Calculations on InGaO3 (space group R3c) with GGA-PBE (remark: doubtful: it includes the strain energy of another functional's geometry) yield a mixing energy relative to In2O3 and Ga2O3 in the R-3c structure of 24.02 meV atom⁻¹.

With GGA-PBE, we obtain for In3GaO6 (space group R3) (remark: doubtful: it includes the strain energy of another functional's geometry) a mixing energy relative to In2O3 and Ga2O3 in the R-3c structure of 20.08 meV atom⁻¹.